Computed values

According to PET-OMat-S (machine-learned potential), TaNbC2 in C2/m has an energy of formation of -0.59 eV/atom. At the GGA-PBE level, Ni3Al4 in No. 12 (remark: doubtful: it includes the strain energy of another functional's geometry) shows an energy of formation of -0.40 eV/atom. According to MACE-MPA-0 (machine-learned potential), La3YN4 in No. 221 has an energy of formation of -1.42 eV/atom. According to PBE+D3(BJ), GeBi2I2 in No. 166 has an energy of formation of -0.32 eV/atom. According to GGA-PBEsol, MnNbAs2 in No. 164 has an energy of formation of -0.45 eV/atom. According to SevenNet-0 (machine-learned potential), Ta4N5 in No. 87 has an energy of formation of -1.15 eV/atom. At the GGA-PBEsol level, Hf2ZrSnSi4O16 in No. 115 shows an energy of formation of -3.03 eV/atom. At the GGA-PBE level, La4Mn3FeSi4 in No. 121 (remark: doubtful: it includes the strain energy of another functional's geometry) shows an energy of formation of -0.51 eV/atom. At the GGA-PBE level, TaWSi4 in Cmmm (remark: doubtful: it includes the strain energy of another functional's geometry) shows an energy of formation of -0.36 eV/atom. According to DFT-LDA, Ti6CN5 in No. 65 (remark: doubtful: it includes the strain energy of another functional's geometry) has an energy of formation of -2.19 eV/atom. At the PW91 level, orthorhombic V2O5 in No. 59 (remark: doubtful: it includes the strain energy of another functional's geometry) shows an energy of formation of -2.40 eV/atom. When it is measured, the formation enthalpy is -370.6 kcal/mol (298.15 K). At the r²SCAN+D4 level, ordered RbO3I0.5Br0.5 in No. 160 shows an energy of formation of -0.93 eV/atom. At the DFT-LDA level, In2O3 in No. 12 (remark: doubtful: it includes the strain energy of another functional's geometry) shows an energy of formation of -1.79 eV/atom. In the lab, In2O3 (Ia-3) shows a formation enthalpy of -221.5 kcal/mol (298 K). According to GGA-PBEsol, ordered InP0.6Sb0.4 in No. 8 has an energy of formation of -0.12 eV/atom. According to GGA-PBE, ordered Sn0.5Si0.25Ge0.25O2 in No. 71 has an energy of formation of -1.77 eV/atom. At the PET-MAD-S 1.6 (machine-learned potential) level, W3Pd2GeSi3 in No. 42 (remark: doubtful: it relaxed to a cell whose proportions differ from the given one's by over 8%) shows an energy of formation of 0.11 eV/atom. According to SCAN, YAlO3 in No. 167 has an energy of formation of -3.73 eV/atom. When YAlO3 (perovskite, Pnma) is measured, the formation enthalpy is -1813.4 kJ/mol (298 K). At the GGA-PBE level, ordered Rb0.25Na0.75MgF3 in No. 229 shows an energy of formation of -3.21 eV/atom. According to PET-OMAD-S (machine-learned potential), ordered Cd0.25Zn0.75S0.75Se0.25 in No. 160 has an energy of formation of -0.73 eV/atom. According to MACE-MPA-0+D3(BJ) (machine-learned potential), Hf3SnO8 in I-42m has an energy of formation of -3.27 eV/atom. At the optB88-vdW level, a 2D form of 1T-TiSe2 in No. 164 (1 layer) (remark: doubtful: it includes the strain energy of another functional's geometry) shows an energy of formation of -1.11 eV/atom. At the r²SCAN level, V3B4 in Immm (remark: doubtful: it includes the strain energy of another functional's geometry) shows an energy of formation of -0.85 eV/atom. Experiment gives it a formation enthalpy of -486.6 kJ/mol (298 K). At the r²SCAN level, LuPtSn in No. 189 shows an energy of formation of -1.14 eV/atom. At the PET-OMAD-S+D3(BJ) (machine-learned potential) level, a 2D form of Sb2STe2 in No. 160 (1 layer) shows an energy of formation of -0.04 eV/atom.